First-principles data

compound & symmetry & system & functional & remark & result \\
\hline
monoclinic NbTe$_{2}$ & C2/m & - & TASK & - & density of states N(E) averaged over approximately E$_{F}$ ± 0.4 eV 0.360 states/eV per atom \\
Ga$_{3}$Al$_{3}$N$_{4}$P$_{2}$ & P3m1 & uniaxial strain ∥ [11$\bar{2}$0]: -4.5%, transverse dimensions constant & GGA-PBEsol & - & density of states N(E) averaged over approximately E$_{F}$ ± 0.4 eV 0.106 states/eV per atom; strain energy E$_{s}$ 20.73 meV atom⁻¹; applied uniaxial stress (σ > 0 for tension) -11.41 GPa \\
GeSi$_{4}$C$_{2}$ & R3m & - & GFN1-xTB (tight binding) & - & density of states N(E) averaged over approximately E$_{F}$ ± 0.4 eV 0.180 states/eV per atom \\
HfZr$_{7}$C$_{4}$P & R3m & - & LDA & - & density of states N(E) averaged over approximately E$_{F}$ ± 0.4 eV 0.435 states/eV per atom \\
Fe$_{5}$PtNi$_{6}$ & Immm & - & WC & - & density of states N(E) averaged over approximately E$_{F}$ ± 0.4 eV 0.769 states/eV per atom; spin polarization P close to the Fermi level -43.50 %; largest local magnetic moment (spin contribution) 2.727 μ_B \\
AgBiSb$_{2}$Te$_{4}$ & Fmmm & - & r²SCAN & - & density of states N(E) averaged over approximately E$_{F}$ ± 0.4 eV 0.439 states/eV per atom \\
Cu$_{5}$Au$_{5}$Sn$_{2}$ & P2 & pressure: 2.5 GPa & GGA-PBEsol & - & density of states N(E) averaged over approximately E$_{F}$ ± 0.4 eV 0.288 states/eV per atom \\
Rh$_{3}$Co$_{13}$ & Cmm2 & (010)-plane biaxial strain: -2% & GGA-PBEsol & - & density of states N(E) averaged over approximately E$_{F}$ ± 0.4 eV 1.174 states/eV per atom; spin polarization P close to the Fermi level -20.70 %; largest local magnetic moment (spin contribution) 1.654 μ_B; direction-averaged in-plane stress σ$_{ip}$ (positive for tension) -10.96 GPa \\
Ga$_{3}$B$_{5}$N$_{5}$P$_{3}$ & P3m1 & fixed Al$_{3}$B$_{5}$N$_{5}$P$_{3}$ cell & vdW-DF3-opt1 & - & density of states N(E) averaged over approximately E$_{F}$ ± 0.4 eV 0.275 states/eV per atom \\
NbMoTi4Si2C8 & Pm & - & r²SCAN & - & density of states N(E) averaged over approximately E$_{F}$ ± 0.4 eV 0.336 states/eV per atom \\
ZrRuSi & Pnma & -2.4% uniaxial deformation along [001] & GGA-PBEsol & - & density of states N(E) averaged over approximately E$_{F}$ ± 0.4 eV 0.511 states/eV per atom; strain energy E$_{s}$ 3.026 meV atom⁻¹; applied uniaxial stress (σ > 0 for tension) -2.548 GPa \\
Hf$_{4}$CuNi$_{3}$Ge$_{8}$ & I$\bar{4}$2m & fixed Hf$_{4}$CuAg$_{3}$Ge$_{8}$ cell & GGA-PBEsol & - & density of states N(E) averaged over approximately E$_{F}$ ± 0.4 eV 0.620 states/eV per atom \\
MgZrIrCo & P4/nmm & - & GGA-PBEsol & - & density of states N(E) averaged over approximately E$_{F}$ ± 0.4 eV 0.434 states/eV per atom; spin polarization P close to the Fermi level -0.97 %; largest local magnetic moment (spin contribution) 0.526 μ_B \\
Au$_{2}$Cu$_{2}$O$_{3}$ & I4$_{1}$/amd & - & GGA-PBEsol & doubtful & density of states N(E) averaged over approximately E$_{F}$ ± 0.4 eV 0.462 states/eV per atom; largest local magnetic moment (spin contribution) 0.179 μ_B \\
IrNi$_{3}$Co$_{6}$Al$_{2}$ & P3m1 & fixed IrNi$_{3}$Ag$_{6}$Al$_{2}$ cell & r²SCAN & - & density of states N(E) averaged over approximately E$_{F}$ ± 0.4 eV 0.917 states/eV per atom; spin polarization P close to the Fermi level -58.55 %; largest local magnetic moment (spin contribution) 2.143 μ_B \\
Cr$_{2}$CdC & Cm & FM configuration & rVV10 & - & density of states N(E) averaged over approximately E$_{F}$ ± 0.4 eV 0.893 states/eV per atom; spin polarization P close to the Fermi level 0.83 % \\
CrAl$_{3}$ & I4/mmm & - & PBEsol+SOC & - & density of states N(E) averaged over approximately E$_{F}$ ± 0.4 eV 0.465 states/eV per atom; largest local magnetic moment (spin contribution) 1.759 μ_B; largest orbital moment magnitude on any atom 0.011 μ_B \\
P$_{3}$Se$_{3}$O$_{2}$ & I4/mmm & - & rev-vdW-DF2 & - & density of states N(E) averaged over approximately E$_{F}$ ± 0.4 eV 0.165 states/eV per atom \\
Ni$_{5}$AuCu$_{4}$Bi$_{2}$ & Cm & - & HSE06 & - & density of states N(E) averaged over approximately E$_{F}$ ± 0.4 eV 0.375 states/eV per atom \\
Zn$_{2}$Ge$_{2}$PAs$_{3}$ & Amm2 & - & MVS & - & density of states N(E) averaged over approximately E$_{F}$ ± 0.4 eV 0.083 states/eV per atom \\
Nb$_{3}$Si & I$\bar{4}$ & - & optB88-vdW & - & density of states N(E) averaged over approximately E$_{F}$ ± 0.4 eV 0.836 states/eV per atom \\
Ru4PtNi & Pm & Amm2 order & optPBE-vdW & - & density of states N(E) averaged over approximately E$_{F}$ ± 0.4 eV 1.182 states/eV per atom \\
MgMnSn & P4/nmm & opposite spins on successive (110) layers & r²SCAN & - & density of states N(E) averaged over approximately E$_{F}$ ± 0.4 eV 0.445 states/eV per atom; largest local magnetic moment (spin contribution) 3.703 μ_B \\
Mg3Fe2Ce & No. 191 & in the unit cell of CeFe2Al3 & r2SCAN+SOC & doubtful & density of states N(E) averaged over approximately E$_{F}$ ± 0.4 eV 1.332 states/eV per atom; largest local magnetic moment (spin contribution) 2.508 μ_B; largest orbital moment magnitude on any atom 0.214 μ_B \\
Fe$_{5}$Ni$_{6}$Al & Immm & - & HSE03 & - & density of states N(E) averaged over approximately E$_{F}$ ± 0.4 eV 0.322 states/eV per atom; spin polarization P close to the Fermi level -31.69 %; largest local magnetic moment (spin contribution) 3.332 μ_B \\
SrOsFeSe$_{6}$ & P$\bar{3}$1m & - & r²SCAN & not the ground state & density of states N(E) averaged over approximately E$_{F}$ ± 0.4 eV 0.498 states/eV per atom; spin polarization P close to the Fermi level -9.01 % \\
Ag$_{3}$AuIn$_{5}$Sn$_{3}$ & Cm & - & HSE06 & - & density of states N(E) averaged over approximately E$_{F}$ ± 0.4 eV 0.325 states/eV per atom \\
RuBi$_{2}$O$_{6}$ & C2/m & (100) biaxial strain, ε$_{∥}$ = +1.6%, ε$_{⊥}$ = 0 & r²SCAN & - & density of states N(E) averaged over approximately E$_{F}$ ± 0.4 eV 0.317 states/eV per atom; strain energy E$_{s}$ 6.321 meV atom⁻¹; direction-averaged in-plane stress σ$_{ip}$ (positive for tension) 4.996 GPa \\
LaOs$_{4}$As$_{12}$ & Im$\bar{3}$ & pressure: 9 GPa & GGA-PBEsol & - & density of states N(E) averaged over approximately E$_{F}$ ± 0.4 eV 0.500 states/eV per atom \\
Hf$_{2}$Nb$_{2}$WC$_{5}$ & R3m & R3m-type order, 10% pairs of dissimilar atoms & OFR2 & - & density of states N(E) averaged over approximately E$_{F}$ ± 0.4 eV 0.311 states/eV per atom \\
Ta$_{2}$WMoSe$_{8}$ & P$\bar{6}$m2 & +0.8% uniaxial deformation along [11$\bar{2}$0] & r2SCAN+D3(BJ) & - & density of states N(E) averaged over approximately E$_{F}$ ± 0.4 eV 0.349 states/eV per atom; strain energy E$_{s}$ 0.655 meV atom⁻¹; applied uniaxial stress (σ > 0 for tension) 1.276 GPa \\
Mn$_{7}$CuO$_{8}$ & P4/mmm & - & HSE06 & not the ground state & density of states N(E) averaged over approximately E$_{F}$ ± 0.4 eV 0.139 states/eV per atom; spin polarization P close to the Fermi level 47.25 %; largest local magnetic moment (spin contribution) 4.420 μ_B \\